Calculated properties

| formula | case | method | remark | electron affinity [eV] |
|---|---|---|---|---|
| ordered GeSe0.5Te0.5 | 2D sheet | HSE12s | doubtful | 3.41 |